* aluminum phosphide (AlP), film with its surfaces parallel to the (110) planes, ≈10 Å thick, P → N substitution at the outermost P sites: DFT-PBE ionization energy 4.79 eV
* In2Te5 (space group I4/m): DFT-PBE formation energy -0.23 eV/atom; vs measured: In2Te5 (phase not stated): formation enthalpy = -191.7 kJ/mol